K2Zn(CN)4 in Fd-3m | DFT (PBE) | lattice parameter along the a axis: 12.688 Å; vs experiment: a = 12.565 Å (spinel)
LaCuOS (lanthanum copper oxysulfide) in P4/nmm | SCAN | lattice parameter along the a axis: 3.966 Å | unit-cell edge length c: 8.517 Å; vs experiment: a = 3.999, c = 8.53 Å (X-ray diffraction)